Computed values

MoO2 (space group Pa-3) | PBEsol+DMFT | largest persistent d-electron local moment in the paramagnet 1.518 Bohr magnetons | largest instantaneous d-shell magnetic moment 2.102 Bohr magnetons | quasiparticle mass enhancement 3.892